First-principles data

r2SCAN shifted to the HSE06 gap gives SrCaGeS$_4$ [P2$_1$/m, #11] a static index of refraction (electronic only) of 2.19, a high-frequency dielectric constant ε$_∞$ of 4.80, a refractive index at 589 nm of 2.27, a static electronic birefringence of 0.038, a birefringence (λ = 589 nm) of 0.035 and an Abbe number (ν$_d$) of 20. r2SCAN+U shifted to the HSE06 gap gives NaCeSn$_2$Br$_8$ [P2/m, #10] a static index of refraction (electronic only) of 1.96, a high-frequency dielectric constant ε$_∞$ of 3.84, a refractive index at 589 nm of 2.03, a static electronic birefringence of 0.023, a birefringence (λ = 589 nm) of 0.030 and an Abbe number (ν$_d$) of 19. r2SCAN shifted to the HSE06 gap predicts that Ag$_2$HfF$_8$ [P-3m1, #164] has a static index of refraction (electronic only) of 2.11, a high-frequency dielectric constant ε$_∞$ of 4.44, a refractive index at 589 nm of 2.57, a static electronic birefringence of 1.242, a birefringence (λ = 589 nm) of 2.110 and an Abbe number (ν$_d$) of 1.8. r2SCAN+U shifted to the HSE06 gap gives LaCrTiO6 [P-31c] a static index of refraction (electronic only) of 2.40, a high-frequency dielectric constant ε$_∞$ of 5.76, a refractive index at 589 nm of 2.94, a static electronic birefringence of 0.092, a birefringence (λ = 589 nm) of 0.268 and an optical absorption edge at 1 μm⁻¹ (direct transitions only) of 2.01 eV.